{"compound": "NiRu7", "space_group": "P-6m2", "system": "biaxially strained by -0.5% in the (10-10) plane", "method": "SCAN", "mean density of states in a window of roughly ±0.2 eV centred on EF [states/eV per atom]": 1.050}
{"compound": "NbIrAgAl", "space_group": "P42/mmc", "system": "on the lattice of NbIrCuAl", "method": "DFT-LDA", "mean density of states in a window of roughly ±0.2 eV centred on EF [states/eV per atom]": 0.551}
{"compound": "A15 V3Au", "system": "under uniaxial strain of +2% in the [110] direction", "method": "MS-B86bl", "mean density of states in a window of roughly ±0.2 eV centred on EF [states/eV per atom]": 1.608}
{"compound": "Nb2TaW6", "space_group": "C2/m", "method": "WC", "mean density of states in a window of roughly ±0.2 eV centred on EF [states/eV per atom]": 0.423}
{"compound": "HfRh5", "space_group": "Cmmm", "system": "biaxially strained by +0.5% in the (001) plane", "method": "HSE12s", "mean density of states in a window of roughly ±0.2 eV centred on EF [states/eV per atom]": 0.683, "elastic strain energy [meV atom⁻¹]": 0.934, "average in-plane stress (tensile positive) [GPa]": 1.981}
{"compound": "PbFe2Cl6", "space_group": "P-31m", "method": "r²SCAN", "mean density of states in a window of roughly ±0.2 eV centred on EF [states/eV per atom]": 1.046, "spin polarisation of the electronic states near the Fermi level [%]": -100, "largest single-site spin moment (m_max) [Bohr magnetons]": 3.606}
{"compound": "Li4PbP2", "space_group": "R-3m", "method": "r²SCAN", "mean density of states in a window of roughly ±0.2 eV centred on EF [states/eV per atom]": 0.306}
{"compound": "HfFeNiSi2", "space_group": "I-4m2", "method": "r2SCAN-L", "mean density of states in a window of roughly ±0.2 eV centred on EF [states/eV per atom]": 0.543}
{"compound": "ScAgZnAl", "space_group": "F-43m", "system": "cell parameters taken from ScCuZnAl", "method": "r²SCAN", "mean density of states in a window of roughly ±0.2 eV centred on EF [states/eV per atom]": 0.264, "average band velocity magnitude at EF [10⁵ m/s]": 8.730, "Voigt–Reuss–Hill shear modulus [GPa]": 55.44, "polycrystalline Young's modulus (Hill) [GPa]": 148.5, "C11 [GPa]": 189.1, "C12 [GPa]": 137.1}
{"compound": "Mg2Pt4B", "space_group": "Cmmm", "system": "-3% (001) biaxial strain, out-of-plane dimension fixed", "method": "r2SCAN+SOC", "mean density of states in a window of roughly ±0.2 eV centred on EF [states/eV per atom]": 0.274}
{"compound": "SbSe2", "space_group": "P-3m1", "method": "HSE06+D3(BJ)", "mean density of states in a window of roughly ±0.2 eV centred on EF [states/eV per atom]": 0.432, "average band velocity magnitude at EF [10⁵ m/s]": 5.787}
{"compound": "ScNbRuIn", "space_group": "P4mm", "system": "under uniaxial strain of +1.6% in the [100] direction", "method": "r²SCAN", "mean density of states in a window of roughly ±0.2 eV centred on EF [states/eV per atom]": 0.754, "average band velocity magnitude at EF [10⁵ m/s]": 2.528, "elastic strain energy [meV atom⁻¹]": 2.898, "stress along the uniaxial loading direction (positive for tension) [GPa]": 3.128}